Calculated properties

amorphous multicomponent oxide with In, Ga and Zn cations in a mole ratio of 4:2:3, O atom (neighbours Ga at 1.79 Å (which has 4 O), Zn at 1.90 Å (4 O), Zn at 1.90 Å (4 O); 3.62 Å from the defect) at an O vacancy holding one H (charge -1; as H on metal; the missing O was bonded to 1 In, 1 Ga and 1 Zn; nearest metals Ga at 1.8 Å, Zn at 2.5 Å, In at 2.6 Å, Zn at 3.0 Å and In at 3.5 Å) / r²SCAN (remark: such values missed their lab check; a learned potential made the glass; it may ionize in a larger cell; metals trap two of the electrons, and in HSE06 such forms are almost never as stable as charge +1) / ¹⁷O C_Q: 4.08 MHz / asymmetry parameter of the nuclear quadrupole interaction: 0.42
monoclinic HfO2 [P2_1/c, No. 14], Br dopant on an O site, charge +2, spin 1/2, on the O site with 3 Hf at a mean 2.08 Å, about C1 symmetry, nucleus: Hf with 7 O at 2.06 to 2.31 Å and 1 Br at 2.86 Å, 2.17 Å from the atom with the most spin / r2SCAN on HSE06 geometries (remark: this charge is never the stable one) / net unpaired spin inside the atomic Voronoi polyhedron: -0.007 electrons
near-interface V_O, amorphous SiO2 on 1L MoS2, 3.2 Å into the amorphous SiO2 from interface 2, at a site bonded to 2 Si / HSE06+D3(BJ) (remark: one site in one model) / net magnetic moment (spin only) in charge state +1: 1 μB / d_min(Si–Si) across the vacancy, q = +1: 2.97 angstrom / maximum on-site spin moment from Hirshfeld partitioning, on Si, charge state +1: 0.35 μB
OsAl [Pm-3m], Cu migration by the vacancy mechanism, on Al's site, paired with a vacancy of Al, rich limits set by the pure elements or spontaneous vacancies, ignoring other compounds / PBEsol on r2SCAN geometries (remark: the same calculation in r2SCAN missed its lab check; an upper bound; a lower path may be missing; diffusion in real samples may be far faster) / activation energy for diffusion including vacancy formation in the osmium-rich limit: 5.40 eV / activation energy for diffusion including vacancy formation in the aluminum-rich limit: 6.11 eV
a bilayer of MoSiGeN4 (N-Ge-N-Mo-N-Si-N from the bottom) on WSi2N4 in AbBcBbA CbBaBbC stacking, sites lettered from the bottom, anions in capitals, strained to a common lattice / rev-vdW-DF2 with spin-orbit coupling (remark: not checked against measurements) / valence band edge Ev at the zone centre relative to the vacuum above the top surface: -4.746 eV / contribution of layer 1 from the bottom to the valence band maximum: 99 % / contribution of layer 2 from the bottom to the valence band maximum: 1 % / E_CBM(K) − E_vac (top side): -3.957 eV / projected weight of the lowest-energy conduction band state on layer 1 from the bottom: 0.00 % / projected weight of the lowest-energy conduction band state on layer 2 from the bottom: 100 %
InAs [F-43m], in biaxial tension in (110), equal strains in the plane, free along its normal / r²SCAN (remark: on a k-mesh that may miss the band edges) / calculated band gap at 0% biaxial strain: 0.00 eV / calculated band gap at 0.8% biaxial strain: 0.00 eV / calculated band gap at 2% biaxial strain: 0.00 eV / calculated band gap at 4% biaxial strain: 0.00 eV / calculated band gap at 6% biaxial strain: 0.00 eV / calculated band gap at 8% biaxial strain: 0.00 eV
glassy ZnSnO3, reaction Sn-O + H2O → Sn-OH + H-O of one molecule with one Sn-O bond, at one 2.15 Å bond picked for a low transition state, with the attacked Sn bonded to 6 O, and the leaving O to 2 Sn and 1 Zn at angles of 102° and 103° to the bond, at the transition state / r2SCAN+rVV10 (remark: a learned potential made the glass; other bonds change too; the attacked bond doesn't fully break) / Bader charge on Sn at the site of attack: 2.52 e / AIM charge on the departing oxygen atom: -1.30 e / atoms-in-molecules (AIM) net charge of the molecule's oxygen: -1.30 e / net Bader charge on the transferring H: 0.64 e
the reaction CH3OH* → CH3O* + H* on Mo(321) precovered with 3.0 (CH3)3CN per nm², 1.67 nm² cell / optB88-vdW//rev-vdW-DF2 (remark: the same calculation in rev-vdW-DF2 missed its lab check on clean surfaces' barriers; the layer has a lower arrangement that the search missed; the search may have missed a lower arrangement of the layer) / activation energy (Ea) relative to the adsorbed reactant state: 0.38 eV / Ea,rev (from separately adsorbed products): 2.19 eV
amorphous SiO2 with 4.1 OH groups/nm², N atom (in C6H16N2Zr; bonded to 2 C and Zr; one of 2 alike) of the adsorbed product of the step O-H* + O-Zr(NEtMe)3* → (O)2Zr(NEtMe)2* + HNEtMe (earlier: Zr(NEtMe)4 binds at O-H and loses NEtMe as HNEtMe), coverage 0.69 per nm² / HSE06 ΔSCF on r2SCAN+rVV10 geometries (remark: not checked against measurements; one small patch, and a learned potential made the glass; the surface is metastable, as it has a lower form; the product may have lower forms) / N 1s core-level shift (CLS) referenced to N bonded to 2 C and Zr in a free Zr(NMeEt)4 molecule: 0.65 eV
bare (0001) facet of β-phase Si3N4, band of the antisymmetric C-H stretch of CH3 bonded to N (the 2nd highest in wavenumber of 3 such; one mode per cell) at the reacting site after the step SiMe3(NMe2) → SiMe3* + NMe2*, 1.5 nm² cell / rev-vdW-DF2 (remark: such values missed their lab check in r2SCAN+rVV10; the product may have lower forms) / ω_harm: 3003 cm⁻¹
gaseous GeMeBr3, name: tribromo(methyl)germane / binary-encounter-Bethe (BEB) theory on G0W0 levels//ωB97X-D3(BJ) (remark: not checked against measurements) / electron impact energy at maximum σ_ion: 62 eV
wurtzite GaN [P6_3mc, No. 186], Cd dopant on a Ga site paired with an In dopant on a Ga site, charge 0, spin 1/2, about Cs symmetry, nucleus: Ga with 4 N at 1.89 to 1.95 Å, 3.91 Å from the atom with the most spin, mean of 2 alike / HSE (remark: the isotropic part lacks core polarization) / ⁶⁹Ga isotropic hyperfine coupling: -25.6 MHz / Ga-69 dipolar hyperfine constant A_dip (A∥ = A_iso + 2A_dip): -0.44 MHz
bixbyite In2O3, Ag dopant on an In site, on the In site with 6 O neighbours at a mean 2.19 Å, net spin 0 μB at charge 0 and 1 μB at charge -1 / HSE (remark: the host also self-traps holes; such values missed their lab check) / emission FWHM at 0 K for hole capture in charge state -1: 0.46 eV
ScF3(100) at its fivefold site, ligand transfer F* + Zn(CH3)2 → CH3* + ZnF(CH3), which hands CH3 to a top Sc atom (originally bonded to 5 F), 1.62 nm² cell / rev-vdW-DF2//r2SCAN+rVV10 (remark: r2SCAN+rVV10 missed its lab check on barriers; no saddle was found; the product has a lower form) / activation energy from the adsorbed state: 2.88 eV / max_(i<j) (Ej − Ei) along the reaction path, including desorption: 2.88 eV
the aqueous cleavage of the Si-C bond of Si(OH)3-CH2F (a cluster model of a low-k film, as made or after a plasma) by HF, 3 further explicit waters, etchant at 1 mol/L, an alternative to the lowest path found, associative path / ωB97M-V/C-PCM//B3LYP-D4 (remark: this method missed its lab check) / overall free-energy barrier ΔG‡ (25 °C, largest climb from the reactants or any earlier minimum): 156.4 kJ mol⁻¹
amorphous multicomponent oxide with In, Ga and Zn cations in a mole ratio of 10:1:1, O atom (bonded to 3 In and 1 Zn at 2.03 to 2.28 Å), defect-free, quenched sample 6 / r2SCAN with semicore states (remark: such values missed their lab check; a learned potential made the glass) / ¹⁷O C_Q: -2.76 MHz